Simulation summary

The gallium impurity atom on the (111) facet of Cu (Fm$\bar{3}$m) (unreconstructed stepped (332) slab, type-B close-packed step edge with a triangular microfacet, terraces 11.7 Å across, 7.6 Å of step per Ga atom) was studied in PBEsol (remark: the same calculation in r2SCAN+rVV10 missed its lab check; sensitive to the k-mesh), where its binding energy to the step (from its best terrace site to its best step site, positive if it gathers at steps) equals 0.07 eV, its change in the step energy per length (on moving the Ga from the terrace to the step) equals -10 meV/Å, its log10 of the ratio of its best step site's occupancy to its best terrace site's (dilute Boltzmann estimate at 25 °C) equals 1.3, its log10 of the ratio of its best step site's occupancy to its best terrace site's (dilute Boltzmann estimate at 200 °C) equals 0.8 and its log10 of the ratio of its best step site's occupancy to its best terrace site's (dilute Boltzmann estimate at 400 °C) equals 0.6.